| compound | system | functional | remark | formation energy with the electron reservoir at the electrode Fermi level and Cl2 and O2 molecules as the atomic reservoirs [eV] |
|---|---|---|---|---|
| Cl on O's site in a stack of amorphous SiO2 between Ru(0001) electrodes with 1.1 more O per nm² | 2.1 Å from the electrode's outer plane at interface 1, at a site bonded to 1 Ru + 1 Si, 10.5×10¹³ per cm² | DFT-r2SCAN | one site in one model; the defect moves or rebonds away from this site; not checked against measurements | 1.20 |